DFT results

* Ag3Sn (space group Pmmn), (100) surface, 9.6 Å film: DFT-PBE density of electronic states g(E) within roughly 0.2 eV on either side of the Fermi level 0.270 states/eV per atom
* CsCl-type ruthenium monoaluminide(110) slab, film thickness 8.4 Å: DFT (LDA) E$_{surf}$ 2.61 J/m²
* GaN (gallium mononitride) (space group R-3m, rhombohedral), (11-20) slab, film thickness 7.9 Å: DFT-PBEsol mean nearest-neighbor separation 1.683 angstrom, slab thickness d between the centres of the outermost atoms 6.641 angstrom, shortest nearest-neighbor distance 1.305 angstrom
* TiGeSi(110) slab (space group F222, orthorhombic), film thickness 4.3 Å: DFT-PBE E$_{surf}$ 1.64 J/m²
* Cs$_{4}$RhCuC$_{4}$(11-20) slab (space group P-3m1, trigonal), film thickness 11.2 Å: DFT (LDA) calculated minimum direct band gap 0.977 eV
* InGaP2 (space group Pmn21): GFN1-xTB (tight binding) cell volume per atom 24.0 Å^3/atom
* NaBi, slab model of the (110) surface, slab thickness ca. 7 Å, Miller indices {100} in the underlying cubic lattice, Rb substitution at the outermost Na positions: WC (remark: doubtful) density of electronic states g(E) within roughly 0.2 eV on either side of the Fermi level 1.073 states/eV per atom
* HfZrTiN$_{3}$(010) slab (space group Imm2, orthorhombic), film thickness 8.9 Å: DFT-PBEsol E$_{vac}$ − E$_{F}$ 2.40 eV
* BaCaGa$_{4}$P$_{4}$ (space group P-3m1, trigonal): DFT-PBE second-order elastic constant C$_{33}$ 118.1 GPa, second-order elastic constant C$_{44}$ 42.52 GPa
* HgP$_{4}$(010) slab (space group P2$_{1}$/c, monoclinic), film thickness 7.8 Å: HSE06@PBE ionization potential (IP) 5.24 eV
* wurtzite carborundum, neutral carbon vacancy, 48 atoms per supercell: DFT-PBEsol average nearest-neighbor outward relaxation at the defect site -0.036 angstrom, max. displacement of host atoms 0.065 angstrom
* ordered Ga$_{0.375}$Al$_{0.625}$N (space group P3m1, trigonal): WC calculated largest gap near E$_{F}$ 2.950 eV, calculated energy separation between the highest filled and lowest empty states 2.950 eV
* CuPt-ordered InSb$_{0.5}$As$_{0.5}$(11-20) slab, film thickness 8.9 Å: DFT (LDA) electron affinity (EA) 4.27 eV
* ordered Ge$_{0.25}$Si$_{0.75}$O$_{2}$ (space group P2/m, monoclinic): SevenNet-l3i5+D3(BJ) (machine-learned potential) formation energy per atom -2.47 eV atom⁻¹
* TaNbC2, (10-10) film, about 8 Å thick: DFT-PBE E$_{vac}$ − E$_{F}$ 4.60 eV
* ordered Hf$_{0.5}$Zr$_{0.5}$O$_{2}$ (space group P2$_{1}$, monoclinic): DFT-PBE a-axis length 5.172 angstrom, length of lattice vector b 5.223 angstrom, c 5.352 angstrom, calculated density 7.777 g cm⁻³, mean nearest-neighbor separation 2.092 angstrom, conventional unit cell angle β 99.71 deg
* Ca$_{2}$Si$_{2}$As$_{3}$Br$_{3}$(010) slab (space group Cm, monoclinic), film thickness 6.2 Å: PET-OMAD-S (machine-learned potential) E$_{surf}$ 0.05 J/m²
* GeC (germanium carbide) (space group P3m1, trigonal), substitutional nitrogen impurity at the carbon site (site 4 of 5), site fraction 1/20: DFT (LDA) (remark: doubtful: it includes the strain energy of another functional's geometry) substitution energy -0.36 eV
* Li3AlGa2O6 (space group C2/m): MACE-MPA-0 (machine-learned potential) cell volume per atom 8.4 Å^3/atom
* Sc3AlN4 (space group R-3m): DFT-PBE (remark: doubtful: the gap is so narrow that the bands may be inverted) direction-averaged hole mass m$_{h}$ (harmonic mean) 0.409 m0
* 2H-SnS2 (space group P-3m1), sheet, 3 layers: DFT-HSE06 electron affinity (EA) 4.92 eV; vs lab value: SnS2 (P-3m1): electron affinity = 4.2 eV
* Ti$_{5}$Si$_{3}$ (pentatitanium trisilicide) (space group P6$_{3}$/mcm, hexagonal): DFT-r2SCAN density of electronic states g(E) within roughly 0.4 eV on either side of the Fermi level 0.633 states/eV per atom
* TiHf2NbC4 (space group C2/m), (010) surface, 6.4 Å film: DFT-r2SCAN E$_{vac}$ − E$_{F}$ 3.37 eV
* ZrTiGeSi$_{3}$ (space group C2, monoclinic): DFT-r2SCAN a-axis length 5.002 angstrom, length of lattice vector b 8.589 angstrom, c 5.064 angstrom, calculated density 5.189 g cm⁻³, mean nearest-neighbor separation 2.616 angstrom, average nearest-neighbor distance around Zr (CN = 10) 2.790 angstrom